DFT results

- KNaNbOF5 in P4/nmm, (100) surface, 11.9 Å film: r²SCAN γ_surf 0.3 J/m²